the first transition state in the aqueous cleavage of the Si-O bond of Si(CH2NH2)(OH)2-OSiH3 (a cluster model of a low-k film or a silane's monolayer) by OH⁻ (3 further explicit waters, etchant at 1 mol/L, associative path; at this point: Si-O forms and H transfer) was studied in B3LYP-D4/C-PCM, where its length of the Si–O bond to the leaving group equals 1.690 Å, its magnitude of the imaginary wavenumber equals 185 cm-1, its Si-O distance (forming bond) equals 2.362 Å and its forming bond–leaving group bond angle equals 173 degrees.
Within PBE0-D3(BJ)//ωB97X-D3(BJ), gaseous FeCpH(CO)⁻ (doublet, anion of: carbonyl(cyclopentadienyl)hydridoiron) is found to have a ΔE_elec (quartet − doublet) of 0.33 eV.
the gas-phase ion-pair formation e⁻ + Ru(CO)2(NH3) → Ru(CO)(NH3)⁻ + CO⁺ + e⁻ was studied in CCSD(T)//ωB97X-D3(BJ) (remark: not checked against measurements; spin-contaminated), where its thermodynamic energy threshold E_thr at 0 K equals 15.20 eV.
As measured, Ni2Si (Pnma) has a work function of 4.9 eV. The (012) surface of Ni2Si (Pnma) (outer planes as cut: Ni/Ni/Ni/Ni at depths of 0.0/0.1/0.5/0.6 Å, axes: 5.0 × 3.7 × 7.0 Å) was studied in r²SCAN+rVV10//rev-vdW-DF2 (remark: not checked against measurements), where its work function Φ equals 4.75 eV.